Simulation summary

Within r2SCAN+D4, tetragonal O4 Se1 Sr1 [No. 88] is found to have a static εr of 8.9.

Within DFT (PBEsol), tetragonal Cu2 Pb1 S4 Zn1 [No. 82] is found to have a V/N of 20.2 A^3/atom.

Within DFT (PBEsol), hexagonal Ag1 La1 Pb1 [No. 186] (remark: without LO-TO splitting) is found to have a highest-frequency Γ mode without LO–TO splitting of 139 cm-1.

monoclinic La1 Li2 Se4 Y1 [No. 10] was studied in r2SCAN+D3(BJ), where its theoretical bandgap equals 2.03 eV.

trigonal Cd1 Te5 Zn4 [No. 156] (+2% biaxial strain parallel to (0001), zero out-of-plane strain) was studied in DFT (PBEsol), where its E_strained − E_unstrained equals 7.700 meV per atom and its ⟨σ∥⟩ (tension positive) equals 2.026 GPa.

Within HSE03, orthorhombic Hg1 Mn1 S2 [No. 26] (remark: not the ground state) is found to have a magnetization M of 1.25 μB per atom.

Within DFT-LDA, orthorhombic Fe1 V5 [No. 65] is found to have a D(E) averaged from about 0.2 eV below to about 0.2 eV above EF of 1.003 states/eV per atom.

Within DFT-LDA, rhombohedral Al1 F6 Rh1 [No. 148] (remark: doubtful) is found to have a directional harmonic mean hole mass ⟨1/mh*⟩⁻¹ of 7.739 m_e.

Within HSE06 hybrid DFT, In5GaAs2P2Sb2 [C2] is found to have a directional harmonic mean hole mass ⟨1/mh*⟩⁻¹ of 0.096 m_e and an energy of mixing ΔE_mix (reference states: In5GaP4Sb2 and In5GaAs4Sb2, both in space group C222) of 0.347 meV per atom.

La4SnPb3O4 [I4mm] was studied in rev-vdW-DF2 (remark: doubtful), where its D(E) averaged from about 0.4 eV below to about 0.4 eV above EF equals 0.314 states/eV per atom.

Within DFT (PBEsol), monoclinic Hf1 P4 Sr2 Zr1 [No. 10] (remark: without LO-TO splitting) is found to have a highest-frequency Γ mode without LO–TO splitting of 322 cm-1.

orthorhombic Al1 Mn4 Tl1 [No. 65] was studied in r2SCAN meta-GGA, where its D(E) averaged from about 0.2 eV below to about 0.2 eV above EF equals 0.924 states/eV per atom.